Computed values

the Σ13 (431)[-111] symmetric tilt grain boundary in rock-salt MgO was studied in DFT (r2SCAN), where its minimum Mg-Mg distance equals 2.56 Å, its minimum interatomic distance between Mg and O equals 1.94 Å and its minimum O-O distance equals 2.52 Å.